Computed values

Compound, Space group, Functional, Result
elpasolite Cs2NaBiCl6, -, r²SCAN shifted to the HSE06 gap+SOC, static index of refraction (electronic only) 1.83; ε_∞ 3.33; real refractive index (589 nm) 1.88; Abbe's number 18; threshold energy for direct absorption of 1 per micrometer 4.03 eV; calculated absorption threshold measured from the band-gap energy 0.32 eV
BaYF6, P-1, r²SCAN shifted to the HSE06 gap, static index of refraction (electronic only) 1.67; ε_∞ 2.80; real refractive index (589 nm) 1.75; optical birefringence (λ → ∞) 0.469; refractive-index anisotropy at 589 nm 0.638; threshold energy for direct absorption of 1 per micrometer 2.99 eV
tetragonal Tl4InSbCl12, "P4/mmm, tetragonal", r²SCAN+rVV10 shifted to the HSE06 gap, static index of refraction (electronic only) 2.01; ε_∞ 4.05; real refractive index (589 nm) 2.10; optical birefringence (λ → ∞) 0.009; refractive-index anisotropy at 589 nm 0.034; threshold energy for direct absorption of 1 per micrometer 2.56 eV
trigonal CsCu3O2, "P-3m1, trigonal", r²SCAN shifted to the HSE06 gap, static index of refraction (electronic only) 2.04; ε_∞ 4.14; real refractive index (589 nm) 2.17; optical birefringence (λ → ∞) 0.319; refractive-index anisotropy at 589 nm 0.434; Abbe's number 9.1
monoclinic SrAgZnF6, "C2/c, monoclinic", r²SCAN shifted to the HSE06 gap, static index of refraction (electronic only) 1.54; ε_∞ 2.36; real refractive index (589 nm) 1.56; optical birefringence (λ → ∞) 0.138; refractive-index anisotropy at 589 nm 0.169; Abbe's number 22
orthorhombic MgPdF4, "Cmmm, orthorhombic", r²SCAN shifted to the HSE06 gap, static index of refraction (electronic only) 1.56; ε_∞ 2.45; real refractive index (589 nm) 1.59; optical birefringence (λ → ∞) 0.039; refractive-index anisotropy at 589 nm 0.050; Abbe's number 36
RbNa2Au3As2, R-3m, r²SCAN+rVV10 shifted to the HSE06 gap, static index of refraction (electronic only) 3.79; ε_∞ 14.3; real refractive index (589 nm) 3.77; optical birefringence (λ → ∞) 0.909; refractive-index anisotropy at 589 nm 0.503; threshold energy for direct absorption of 1 per micrometer 0.66 eV
monoclinic NaTaVO5, "C2/c, monoclinic", r²SCAN+U shifted to the HSE06 gap, static index of refraction (electronic only) 2.06; ε_∞ 4.23; real refractive index (589 nm) 2.18; optical birefringence (λ → ∞) 0.097; refractive-index anisotropy at 589 nm 0.137; threshold energy for direct absorption of 1 per micrometer 2.43 eV
orthorhombic YB3O6, "Pca21, orthorhombic", r²SCAN shifted to the HSE06 gap, static index of refraction (electronic only) 1.79; ε_∞ 3.19; real refractive index (589 nm) 1.80; optical birefringence (λ → ∞) 0.019; refractive-index anisotropy at 589 nm 0.020; Abbe's number 76
Y6AmO12, R-3, r²SCAN shifted to the HSE06 gap, static index of refraction (electronic only) 2.09; ε_∞ 4.37; real refractive index (589 nm) 2.31; optical birefringence (λ → ∞) 0.067; refractive-index anisotropy at 589 nm 0.081; threshold energy for direct absorption of 1 per micrometer 2.09 eV
monoclinic K3Sc2NpS6, "C2/m, monoclinic", r²SCAN shifted to the HSE06 gap, static index of refraction (electronic only) 2.28; ε_∞ 5.19; real refractive index (589 nm) 2.65; optical birefringence (λ → ∞) 0.294; refractive-index anisotropy at 589 nm 0.770; threshold energy for direct absorption of 1 per micrometer 1.88 eV
monoclinic SrSn2Br6·5H2O, "C2/c, monoclinic", r²SCAN+rVV10 shifted to the HSE06 gap, static index of refraction (electronic only) 1.97; ε_∞ 3.88; real refractive index (589 nm) 2.05; optical birefringence (λ → ∞) 0.046; refractive-index anisotropy at 589 nm 0.049; Abbe's number 17
triclinic C18H14O2S2, "P-1, triclinic", r²SCAN+rVV10 shifted to the HSE06 gap, static index of refraction (electronic only) 2.70; ε_∞ 7.28; optical birefringence (λ → ∞) 2.311; refractive-index anisotropy at 589 nm 1.459; threshold energy for direct absorption of 1 per micrometer 1.60 eV; calculated absorption threshold measured from the band-gap energy 0.31 eV
monoclinic MnPtCl6, "C2, monoclinic", r²SCAN+U+rVV10 shifted to the HSE06 gap, static index of refraction (electronic only) 2.07; ε_∞ 4.29; real refractive index (589 nm) 2.18; optical birefringence (λ → ∞) 0.049; refractive-index anisotropy at 589 nm 0.061; threshold energy for direct absorption of 1 per micrometer 2.84 eV
cubic SrPo, "Fm-3m, cubic", r²SCAN+rVV10 shifted to the HSE06 gap, static index of refraction (electronic only) 2.53; ε_∞ 6.40; real refractive index (589 nm) 2.83; threshold energy for direct absorption of 1 per micrometer 2.45 eV; calculated absorption threshold measured from the band-gap energy 0.24 eV; threshold energy for direct absorption of 10 per micrometer 2.87 eV
monoclinic Al4TiO8, "C2/m, monoclinic", r²SCAN shifted to the HSE06 gap, static index of refraction (electronic only) 1.82; ε_∞ 3.32; real refractive index (589 nm) 1.85; optical birefringence (λ → ∞) 0.091; refractive-index anisotropy at 589 nm 0.105; Abbe's number 36